First-principles data

Crystal & Symmetry & System & Method & Result \\
\hline
Ba2TaRuO6 & Fm-3m & Nb substituting for Ta, 1 in 4 & r2SCAN meta-GGA & electronic density of states near the Fermi level (within about 0.4 eV) 0.292 states/eV per atom; spin polarisation near the Fermi level -84.12 %; net μ$_{spin}$ per cell 4 μB; largest atomic spin magnetic moment 0.705 μB \\
Mg-Pd-Al compound Mg$_{3}$Pd$_{12}$Al & P4/mmm, No. 123 & neutral Al antisite on the Mg site (AlMg) (site 2 of 2), 32-atom supercell & r2SCAN-L & electronic density of states near the Fermi level (within about 0.4 eV) 0.809 states/eV per atom \\
Co-Ag-Al compound Co$_{2}$AgAl$_{2}$ & R3m, No. 160 & - & BLYP & electronic density of states near the Fermi level (within about 0.4 eV) 0.880 states/eV per atom; spin polarisation near the Fermi level -40.15 %; largest atomic spin magnetic moment 1.093 μB \\
W$_{2}$Cr$_{2}$CN$_{3}$ & P-6m2, No. 187 & Mo substitutional on W (MoW), 25% Mo-doped & LDA (VWN) & electronic density of states near the Fermi level (within about 0.4 eV) 0.572 states/eV per atom \\
Ti-Cu-Al compound TiCuAl$_{2}$ & P1, No. 1 & neutral Al-site vacancy (VAl) (next to 9 Al and 3 Cu), 36-atom supercell & r2SCAN meta-GGA & electronic density of states near the Fermi level (within about 0.4 eV) 0.662 states/eV per atom \\
Sn3Si2 & Cm & Al substituting for Si (next to 1 Si and 3 Sn), 1 in 12 & HSE06 hybrid DFT & electronic density of states near the Fermi level (within about 0.4 eV) 0.122 states/eV per atom \\
Pd$_{5}$AgSi (palladium silver silicide) & P4/mmm, No. 123 & Cd substitutional on Ag (CdAg), sublattice concentration 1/4 & r2SCAN meta-GGA & electronic density of states near the Fermi level (within about 0.4 eV) 0.452 states/eV per atom \\
B2 cobalt monosilicide & - & Al substitutional on Co (AlCo), sublattice concentration 1/16 & WC & electronic density of states near the Fermi level (within about 0.4 eV) 0.752 states/eV per atom; spin polarisation near the Fermi level -19.29 %; net μ$_{spin}$ per cell 3.905 μB; largest atomic spin magnetic moment 0.301 μB \\
Ta2NbIn2S6 & C2 & - & r2SCAN meta-GGA & electronic density of states near the Fermi level (within about 0.4 eV) 0.250 states/eV per atom \\
Rh2Pd7 & P-31m & - & HSE06 hybrid DFT & electronic density of states near the Fermi level (within about 0.4 eV) 1.236 states/eV per atom \\
A15 V$_{3}$Pd & - & As substitutional on Pd ($\mathrm{As_{Pd}}$), 25% As-doped & HSE12 & electronic density of states near the Fermi level (within about 0.4 eV) 0.498 states/eV per atom \\
vanadium monoboride & P2$_{1}$/m, No. 11 & - & vdW-DF2 & electronic density of states near the Fermi level (within about 0.4 eV) 0.336 states/eV per atom \\
Sr-Rh-Pt compound Sr$_{6}$RhPt & P-31c, No. 163 & neutral Pt-site vacancy (VPt), 32-atom supercell & DFT (PBEsol) & electronic density of states near the Fermi level (within about 0.4 eV) 0.650 states/eV per atom \\
YAg2Si2 & I4/mmm & Sr substituting for Y, 1 in 5 & MS1 & electronic density of states near the Fermi level (within about 0.4 eV) 0.226 states/eV per atom \\
Zr3SiC & Cmcm & - & BEEF-vdW & electronic density of states near the Fermi level (within about 0.4 eV) 0.650 states/eV per atom \\
Y$_{2}$CoPtC (yttrium cobalt platinum carbide) & P4/mmm, No. 123 & Zn substitutional on Co (ZnCo), sublattice concentration 1/6 & HSE06 hybrid DFT & electronic density of states near the Fermi level (within about 0.4 eV) 0.381 states/eV per atom \\
Nb$_{2}$W$_{3}$MoC$_{6}$ (niobium tungsten molybdenum carbide) & Pmm2, No. 25 & - & DFT (PBEsol) & electronic density of states near the Fermi level (within about 0.4 eV) 0.453 states/eV per atom \\
Cu3Au-type PdCu$_{3}$ & - & Mo substitutional on Pd (MoPd), sublattice concentration 1/8 & DFT (PBEsol) & electronic density of states near the Fermi level (within about 0.4 eV) 0.510 states/eV per atom \\
Ra$_{2}$SrPtO$_{6}$ (radium strontium platinum oxide) & Fm-3m, No. 225 & Lu substitutional on Ra (LuRa), sublattice concentration 1/8 & DFT (PBEsol) & electronic density of states near the Fermi level (within about 0.4 eV) 0.606 states/eV per atom \\
Ti-Co compound Ti$_{7}$Co$_{3}$ & P6$_{3}$mc, No. 186 & neutral H in an interstitial position ($\mathrm{H_{i}}$), 40-atom supercell & DFT (PBEsol) & electronic density of states near the Fermi level (within about 0.4 eV) 1.220 states/eV per atom \\
RbCuFCl$_{2}$ & I4/mcm, No. 140 & Br substitutional on F (BrF), sublattice concentration 1/6 & r2SCAN meta-GGA & electronic density of states near the Fermi level (within about 0.4 eV) 0.206 states/eV per atom \\
NbCo4Al5 & P4/mmm & neutral Nb vacancy, 40-atom cell & r2SCAN meta-GGA & electronic density of states near the Fermi level (within about 0.4 eV) 0.439 states/eV per atom \\
Co-Pt-Ni compound CoPt$_{2}$Ni & Pmm2, No. 25 & neutral Pt-site vacancy (VPt) (next to 4 Co, 2 Ni and 6 Pt), 32-atom supercell & r2SCAN+rVV10 & electronic density of states near the Fermi level (within about 0.4 eV) 0.942 states/eV per atom; spin polarisation near the Fermi level -61.79 %; net μ$_{spin}$ per cell 28.77 μB; largest atomic spin magnetic moment 2.231 μB \\
Pt-Al compound PtAl$_{8}$ & I4/mmm, No. 139 & neutral He in an interstitial position ($\mathrm{He_{i}}$), 27-atom supercell & HSE06 hybrid DFT & electronic density of states near the Fermi level (within about 0.4 eV) 0.295 states/eV per atom \\